Computed values

r²SCAN predicts that a Li_Ga-Si_Ga pair in wurtzite GaN [No. 186] (charge -1, Cs symmetry, local vibrational mode: the highest of 5 found about its light atoms, mainly a stretch of N-Si) (remark: further local modes may be missing) has a modal KE fraction (N neighbour, 1.72 Å from defect Si) of 0.71, a kinetic energy distribution (KED) fraction for the Si atom in the defect of 0.23 and an angle of the mode eigenvector to the crystallographic c axis at the defect's silicon atom of 7 °.
harmonic transition-state theory on rev-vdW-DF2 gives the elementary step MoOCl4* → MoCl4* + O* on the Si termination of tetragonal MoSi2(112) at 19.4 nm⁻² Mo precoverage (periodic surface cell of 1.24 square nanometres) (remark: this method missed its lab check on clean surfaces' barriers; the barrier may be far too high, as the path may not begin at the reactant's lowest pose; the surface itself rearranges; the layer rearranges into a lower form than its reference; only an estimate, as no saddle converged; may be too fast, as any rise to the separated fragments isn't counted) a log10 of the reactive sticking coefficient at 300 °C of 0.0.